hexagonal Hf$_4$C$_2$SbAs in P$\bar{6}$m2 / r2SCAN / average DOS within approximately ±0.4 eV of the Fermi level 0.412 states/eV per atom
cubic MoCo$_4$Pt in F$\bar{4}$3m, neutral molybdenum-on-platinum antisite defect, 24-atom simulation cell / r2SCAN / average DOS within approximately ±0.4 eV of the Fermi level 0.926 states/eV per atom / spin polarization ratio near the Fermi energy -44.17 % / total spin moment per cell 27.7 μB / largest on-site spin moment 1.863 μB
rhombohedral Y$_2$CuSe in R$\bar{3}$m, zirconium at the yttrium position, on 1 of 14 sublattice sites / HSE06 / average DOS within approximately ±0.4 eV of the Fermi level 0.538 states/eV per atom
ScCu5Sn2 in P4/mmm, neutral Cu vacancy (13-fold site), 32-atom cell / LDA / average DOS within approximately ±0.4 eV of the Fermi level 0.332 states/eV per atom
La3YSb4 in Cmmm, neutral Sb vacancy (next to 5 La and 1 Y), 32-atom cell / PBEsol / average DOS within approximately ±0.4 eV of the Fermi level 0.316 states/eV per atom
tetragonal PtNi$_5$Al$_6$ in P4/mmm, neutral aluminum vacancy (site 2 of 3), 48-atom simulation cell / HSE06 / average DOS within approximately ±0.4 eV of the Fermi level 0.280 states/eV per atom
AgNiTe2 in R-3m / r²SCAN+rVV10 / average DOS within approximately ±0.4 eV of the Fermi level 0.535 states/eV per atom
Pt4Zn3Al in Fmmm / PBEsol / average DOS within approximately ±0.4 eV of the Fermi level 0.224 states/eV per atom
PdTeI in P42/mmc, Se substituting for Te, 1 in 8 / r2SCAN (remark: doubtful) / average DOS within approximately ±0.4 eV of the Fermi level 0.427 states/eV per atom
Mg3Y3IrCuZn in P3, neutral Y vacancy, 27-atom cell / HSE06 / average DOS within approximately ±0.4 eV of the Fermi level 0.625 states/eV per atom
monoclinic HfZr$_2$O in C2 / PBEsol / average DOS within approximately ±0.4 eV of the Fermi level 0.648 states/eV per atom / energy of mixing ΔE$_{mix}$ (reference states: Zr$_3$O and Hf$_3$O, both in space group P6322) 1.070 meV atom⁻¹
L12 titanium trialuminide in Pm$\bar{3}$m, molybdenum at the titanium position, on 1 of 8 sublattice sites / HISS / average DOS within approximately ±0.4 eV of the Fermi level 0.438 states/eV per atom
monoclinic Y$_2$Pd$_2$Ga$_3$ in C2/m, neutral palladium vacancy, 28-atom simulation cell / LDA / average DOS within approximately ±0.4 eV of the Fermi level 0.606 states/eV per atom
Hf2TaIr in P4/mmm / HSE03 / average DOS within approximately ±0.4 eV of the Fermi level 0.693 states/eV per atom
Ta2Ni5 in C2/c, neutral Ta interstitial, 28-atom cell / PBEsol / average DOS within approximately ±0.4 eV of the Fermi level 0.686 states/eV per atom
HfTaV2Ge2 in P4mm, Sc substituting for Hf, 1 in 4 / PBEsol / average DOS within approximately ±0.4 eV of the Fermi level 0.474 states/eV per atom
rhombohedral MoAl$_5$ in R$\bar{3}$c, magnesium at the molybdenum position, on 1 of 8 sublattice sites / r2SCAN / average DOS within approximately ±0.4 eV of the Fermi level 0.290 states/eV per atom
Pd2AgSe4 in Fd-3m / SCAN+rVV10 / average DOS within approximately ±0.4 eV of the Fermi level 0.485 states/eV per atom
Sc6AlSn in P4/mmm, Sb substituting for Sn, 1 in 4 / PBEsol / average DOS within approximately ±0.4 eV of the Fermi level 1.435 states/eV per atom
Co4PtNi15 in P4/mmm / vdW-DF-C09 / average DOS within approximately ±0.4 eV of the Fermi level 1.402 states/eV per atom / spin polarization ratio near the Fermi energy -65.81 % / largest on-site spin moment 1.649 μB
padmaite (PdBiSe), platinum at the palladium position, on 1 of 8 sublattice sites / PBEsol / average DOS within approximately ±0.4 eV of the Fermi level 0.414 states/eV per atom
tetragonal YHfIr$_2$ in P4/mmm, niobium at the hafnium position, on 1 of 8 sublattice sites / r2SCAN / average DOS within approximately ±0.4 eV of the Fermi level 0.632 states/eV per atom
orthorhombic La$_2$Pt$_3$InSi$_4$ in C222, germanium at the silicon position (site 3 of 3), on 1 of 12 sublattice sites / SOGGA / average DOS within approximately ±0.4 eV of the Fermi level 0.306 states/eV per atom
CaScS2 in R-3m, neutral N interstitial, 28-atom cell / HSE06 / average DOS within approximately ±0.4 eV of the Fermi level 0.276 states/eV per atom